[r2SCAN] chalcopyrite GaAlP2: net spin moment = 0.00 Bohr magnetons per atom
[r2SCAN] FePd6 [C2/m]: net spin moment = 0.77 Bohr magnetons per atom
[PBEsol] Mg6BeB2 [P31m]: net spin moment = 0.00 Bohr magnetons per atom
[r2SCAN+U] RaCu2O4 [P4/mnc]: net spin moment = 0.00 Bohr magnetons per atom
[r2SCANh] GeWO4 [P213]: net spin moment = 0.00 Bohr magnetons per atom
[r2SCAN] Sr3RuO5 [P4/mmm] (remark: the magnetic order is undecided): net spin moment = 0.00 Bohr magnetons per atom
[r2SCAN] Bi2O2S [Pnnm]: net spin moment = 0.00 Bohr magnetons per atom
[r2SCAN] Nd2Zn6SnGe2 [Amm2] (remark: 4f moments left out): net spin moment = 0.00 Bohr magnetons per atom
[r2SCAN+U] BaV2O6 [C2]: net spin moment = 0.00 Bohr magnetons per atom
[r2SCAN+U] Ba2CuWO6 [I4/mmm]: net spin moment = 0.00 Bohr magnetons per atom
[HSE06] Sr2H2O [P-3m1]: net spin moment = 0.00 Bohr magnetons per atom
[HSE06+D3] ZnGa2SiSb4 [I-42m]: net spin moment = 0.00 Bohr magnetons per atom
[r2SCAN] SrRhGa4Si2 [P4/mmm]: net spin moment = 0.00 Bohr magnetons per atom
[r2SCAN] Nb4MoGaAl2 [Fmmm]: net spin moment = 0.00 Bohr magnetons per atom
[r2SCAN+rVV10] ScSbSe2S [I4/m]: net spin moment = 0.00 Bohr magnetons per atom
[r2SCAN] Be2GeO4 [Pc]: net spin moment = 0.00 Bohr magnetons per atom
[r2SCAN] orthorhombic PtGe: net spin moment = 0.00 Bohr magnetons per atom
[r2SCAN] CaC6 [P6/mmm]: net spin moment = 0.00 Bohr magnetons per atom
[r2SCAN] Zr5ReOs4 [P4/m]: net spin moment = 0.00 Bohr magnetons per atom
[HSE06] B1 LuN: net spin moment = 0.00 Bohr magnetons per atom
[r2SCANh] AcPSe3 [P21/m]: net spin moment = 0.00 Bohr magnetons per atom
[HSE06] Sc5Pt2Au3Sn3Sb2 [Imm2]: net spin moment = 0.00 Bohr magnetons per atom
[r2SCAN+rVV10] Ni3Te4 [R-3m]: net spin moment = 0.00 Bohr magnetons per atom
[r2SCAN+rVV10] TlSn2PTe2 [P-3m1]: net spin moment = 0.00 Bohr magnetons per atom